Relaxed structures from a DFT study of the gas-phase ligand exchange BBr3 + Al(N(CH3)2)3 → BBr2N(CH3)2 + Al(N(CH3)2)2Br

They can include metastable forms and fragments. Learned potentials proposed many of the starting structures.

The products' complex (1 Al, 1 B, 3 Br, 6 C, 18 H and 3 N atoms, singlet), relaxed in ωB97X-D3(BJ):
32
pbc="F F F"
Br 2.26 2.324 1.678
B 1.389 1.466 0.096
Br -0.226 -0.374 3.075
Br 2.144 2.333 -1.554
Al -0.243 -0.287 0.802
C 1.716 -0.756 -1.217
H 2.727 -0.588 -1.615
H 1.526 -1.836 -1.128
H 1.006 -0.331 -1.931
N 1.583 -0.123 0.118
C 2.665 -0.667 0.971
H 2.639 -1.765 0.915
H 2.525 -0.362 2.011
H 3.643 -0.308 0.617
C -1.619 -1.653 -1.373
H -2.683 -1.474 -1.626
H -1.02 -0.986 -2.006
H -1.385 -2.691 -1.68
N -1.365 -1.445 0.039
C -2.183 -2.35 0.835
H -2.004 -2.207 1.909
H -1.963 -3.409 0.592
H -3.262 -2.188 0.646
C -0.899 1.719 -1.115
H -0.802 2.752 -1.478
H -0.464 1.062 -1.874
H -1.962 1.465 -0.993
N -0.206 1.57 0.188
C -0.772 2.586 1.104
H -0.481 3.596 0.776
H -1.868 2.501 1.092
H -0.416 2.424 2.125

An intermediate (1 Al, 1 B, 3 Br, 6 C, 18 H and 3 N atoms, singlet), relaxed in ωB97X-D3(BJ):
32
pbc="F F F"
Br -3.541 -2.593 0.435
B -1.839 -1.902 -0.268
Br -0.907 -3.226 -1.382
Br -2.301 -0.224 -1.61
Al -0.207 0.255 -0.489
C -1.354 2.631 0.706
H -1.293 2.836 1.795
H -1.444 3.611 0.198
H -2.292 2.088 0.517
N -0.21 1.893 0.213
C 1.004 2.69 0.24
H 0.881 3.635 -0.325
H 1.841 2.142 -0.217
H 1.299 2.964 1.273
C 0.118 -1.984 1.359
H -0.337 -2.821 1.911
H 0.785 -2.379 0.587
H 0.695 -1.364 2.059
N -0.935 -1.147 0.736
C -1.702 -0.473 1.814
H -2.547 0.077 1.385
H -1.042 0.232 2.336
H -2.097 -1.216 2.52
C 2.498 -0.508 -0.7
H 3.298 0.098 -1.17
H 2.442 -0.2 0.359
H 2.839 -1.564 -0.717
N 1.223 -0.339 -1.364
C 1.272 -0.722 -2.758
H 1.99 -0.099 -3.329
H 1.577 -1.78 -2.882
H 0.284 -0.614 -3.23
